Simulation summary

We ran optB86b-vdW on hexagonal Hg3AsS4Br (#186) and found that its E_f is -0.22 eV atom⁻¹. When tetragonal GdAg2 (#139) is calculated with B3LYP, the a is 3.864 angstrom and the cell parameter along the c axis is 9.357 angstrom. When GdAg2 (I4/mmm) is measured, a = 3.728, c = 9.296 Å (MoSi2 type, X-ray diffraction).